DFT results

| Crystal | Space group | System | Theory | Remark | Result |
|---|---|---|---|---|---|
| Co2RhNi3Mg6 | Immm | - | DFT (LDA) | - | electronic DOS in a window of about ±0.4 eV centered on the Fermi energy 0.934 states/eV per atom |
| AgZnAsO4 | I-4 | - | MACE-MPA-0 (machine-learned potential) | - | lowest zone-center optical phonon frequency (negative if imaginary) 52.51 cm-1 |
| Mg2Zn4SSe2Te3 | Pm | - | MACE-MPA-0 (machine-learned potential) | - | transverse sound velocity v_t of the polycrystalline aggregate 2.080 km/s; θ_D^el 230.1 K |
| ZnY2GeO6 | R-3 | - | DFT-HSE06 | without LO-TO splitting | top zone-centre optical mode 726 cm-1 |
| BaSr2ZnSi2O8 | P-3m1 | - | DFT-r2SCAN | - | lowest zone-center optical phonon frequency (negative if imaginary) 48.53 cm-1 |
| Li2SnGeSeS3 | Cm | - | SevenNet-l3i5 (machine-learned potential) | - | G_H 12.10 GPa; modulus of elasticity (Hill average) 31.00 GPa; maximum zone-centre phonon frequency ω_max of the modelled cell 356.2 cm-1; Poisson's ratio (Hill) 0.281; longitudinal sound velocity v_l (polycrystalline) 3.424 km/s; transverse sound velocity v_t of the polycrystalline aggregate 1.890 km/s |
| La2Ag3Cu | Cm | - | DFT-PBEsol | - | electronic DOS in a window of about ±0.2 eV centered on the Fermi energy 0.783 states/eV per atom; G_H 16.33 GPa; modulus of elasticity (Hill average) 45.46 GPa; unscreened plasma energy averaged over polarisation directions 3.909 eV; directionally averaged resistivity–mean free path product 14.19 10⁻¹⁶ Ω m²; Poisson's ratio (Hill) 0.392 |
| VF2Cl2 | P2/c | external pressure of 3 GPa | r²SCAN+D3(BJ) | - | lowest zone-center optical phonon frequency (negative if imaginary) 75.81 cm-1 |